When orthorhombic rhodium oxyhydroxide in No. 31 is calculated with optB86b-vdW, the net magnetization is 0.00 μ_B/atom.

When orthorhombic PbZn2Na2K2Ge in No. 59 is calculated with HSE06, the theoretical E_g is 0.26 eV.